First-principles data

With r2SCAN, we obtain for Al9Zn4Y11 [Cmmm] an interband ε2 averaged over 800–2500 nm of 33. With r2SCAN, we obtain for LaMgCoGa2 [P4/mmm] an interband ε2 averaged over 800–2500 nm of 26. Calculations on Sn2Al2PtIrY3 [Amm2] with r2SCAN yield an interband ε2 averaged over 800–2500 nm of 24. With r2SCAN, we obtain for IrRu5 [P-62m] an interband ε2 averaged over 800–2500 nm of 39.